DFT results

With PBE0-D3(BJ)//ωB97X-D3(BJ), we obtain for the gas-phase dissociative ionization e⁻ + AlH2(NHMe) → AlH(NHMe) + H⁺ + 2 e⁻ (remark: not checked against measurements) a 0 K thermochemical limit for the reaction of 17.07 eV.
Calculations on the gas-phase EI fragmentation pathway MoO2F2 + e⁻ → MoOF2 + O⁺ + 2e⁻ with PBE0-D3(BJ)//ωB97X-D3(BJ) (remark: not checked against measurements) yield a 0 K thermochemical limit for the reaction of 19.97 eV.
Calculations on the gas-phase dissociative electron attachment e⁻ + SeMe(CF3) → SeMe + CF3⁻ with B2GP-PLYP-D3(BJ)//ωB97X-D3(BJ) (remark: not checked against measurements) yield a 0 K thermochemical limit for the reaction of 1.01 eV.
Calculations on the gas-phase ion-pair formation e⁻ + InMe(SiMe3) → In(SiMe3)⁺ + CH3⁻ + e⁻ with B2GP-PLYP-D3(BJ)//ωB97X-D3(BJ) (remark: not checked against measurements) yield a 0 K thermochemical limit for the reaction of 7.63 eV.
Calculations on the gas-phase electron-impact dissociative ionization e + BClI2 → BI2⁺ + Cl + 2e with ωB97M-V//ωB97X-D3(BJ) (remark: not checked against measurements) yield a 0 K thermochemical limit for the reaction of 11.79 eV.
With B2GP-PLYP-D3(BJ)//ωB97X-D3(BJ), we obtain for the gas-phase ion-pair process e⁻ + AsH(NH2) → AsH⁺ + NH2⁻ + e⁻ (remark: not checked against measurements) a 0 K thermochemical limit for the reaction of 11.55 eV.
Calculations on the gas-phase ion-pair formation e⁻ + La(OMe)3 → La(OMe)2⁺ + OCH3⁻ + e⁻ with B2GP-PLYP-D3(BJ)//ωB97X-D3(BJ) (remark: not checked against measurements) yield a 0 K thermochemical limit for the reaction of 7.91 eV.
With r2SCAN-D4//ωB97X-D3(BJ), we obtain for the gas-phase dissociative ionization e⁻ + CF3CN → CF2CN⁺ + F + 2 e⁻ (parent molecule: trifluoroacetonitrile) a 0 K thermochemical limit for the reaction of 14.37 eV.
Calculations on the gas-phase EI fragmentation pathway PS2 + e⁻ → PS + S⁺ + 2e⁻ with B2GP-PLYP-D3(BJ)//ωB97X-D3(BJ) (remark: not checked against measurements) yield a 0 K thermochemical limit for the reaction of 13.41 eV.
With PBE0-D3(BJ)//ωB97X-D3(BJ), we obtain for the gas-phase dissociative electron attachment e⁻ + AcOnBu → nBu + OAc⁻ (parent molecule: butyl acetate) (remark: not checked against measurements) a 0 K thermochemical limit for the reaction of 0.56 eV.
Calculations on Cl⁻ formation from gaseous GaF2Cl by electron-induced ion-pair dissociation, leaving GaF2⁺ with B2GP-PLYP-D3(BJ)//ωB97X-D3(BJ) (remark: not checked against measurements) yield a 0 K thermochemical limit for the reaction of 9.82 eV.
Calculations on the gas-phase dissociative electron attachment e⁻ + ZrCl2(OEt) → ZrCl(OEt)⁻ + Cl with PBE0-D3(BJ)//ωB97X-D3(BJ) (remark: not checked against measurements) yield a 0 K thermochemical limit for the reaction of 4.46 eV.
With ωB97M-V//ωB97X-D3(BJ), we obtain for dissociative ionization of gaseous GaCl(AsH3) to GaCl⁺ + AsH3 + 2e⁻ by electron impact (remark: not checked against measurements) a 0 K thermochemical limit for the reaction of 10.02 eV.
With ωB97M-V//ωB97X-D3(BJ), we obtain for the gas-phase dissociative electron attachment e⁻ + Mo(EtCp)2 → Mo(EtCp) + EtCp⁻ (remark: not checked against measurements) a 0 K thermochemical limit for the reaction of 3.89 eV.
Calculations on the gas-phase electron-impact dissociative ionization e + CFBr → CBr⁺ + F + 2e with ωB97M-V//ωB97X-D3(BJ) yield a 0 K thermochemical limit for the reaction of 13.76 eV.
With B2GP-PLYP-D3(BJ)//ωB97X-D3(BJ), we obtain for the gas-phase ion-pair formation e⁻ + ZrCl2(NMe2) → ZrCl2⁺ + NMe2⁻ + e⁻ (remark: not checked against measurements) a 0 K thermochemical limit for the reaction of 11.00 eV.